Calculated properties

- RuCp2/Pd(111) (clean surface), adsorbed as the whole molecule, 0.95 per square nanometre: vdW-DF2 (remark: partly dissociated, with a bond stretched by over 18%) minimum Ru-Pd distance between adsorbate Ru and surface Pd 2.62 Å